Calculated properties

r²SCAN run on orthorhombic Mg1 O4 Si1 Zn1 (Cmc21, #36) (remark: doubtful: the cell and its end members may not have kept one structure) finished: alloy formation enthalpy from the Cmc21 parent compounds Mg2SiO4 and Zn2SiO4 = 1.091 meV/atom